DFT results

formula; symmetry; system; functional; remark; result
Cu2 Te2 Tl1; I4/mmm, No. 139; -; DFT-LDA; -; D(E) averaged from about 0.2 eV below to about 0.2 eV above EF 0.348 states/eV per atom
Ge8S3Se2Te3; C2/m; -; SevenNet-l3i5 (machine-learned potential); -; "VRH shear modulus G 25.22 GPa; Hill Young's modulus EH 61.40 GPa; ν (Hill average) 0.217; polycrystalline P-wave velocity 3.607 km s⁻¹; aggregate shear-wave velocity VS 2.168 km s⁻¹; ΘD (elastic) 249.1 K"
Mo1 N7 W6; P-6m2, No. 187; under biaxial strain of +1% in the (11-20) plane; r2SCAN meta-GGA; -; calculated VBM–CBM gap 0.00 eV
H1 In1 O2; Pmn21, No. 31; under biaxial strain of -3.6% in the (001) plane; DFT (PBE); doubtful; hole conductivity effective mass (directional harmonic mean) 1.519 m₀